DFT results

According to DFT-r2SCAN, AgCuZnSiTe2Se2 (P1, triclinic) has a cell volume per atom of 25 Å^3/atom.